Calculated properties

At the r2SCAN+rVV10 level, the reaction TaCl5 → TaCl4* + Cl* (dissociative adsorption) on unpassivated Ru(0001) surface (slab model with a 1.01 nm² lateral cell) shows a q$_{Bader}$ of the reacting Ru atom at the TS of -0.15 e, a q$_{Bader}$ of the reacting Ta atom at the TS of 2.01 e and a q$_{Bader}$ of the reacting Cl atom at the TS of -0.48 e.